Simulation summary

ScAl2Ga3As6 (P31m), Mg incorporated on the Al sublattice, substitution level 1/6 by revPBE (remark: doubtful: it includes the strain energy of another functional's geometry) => substitution energy 0.98 eV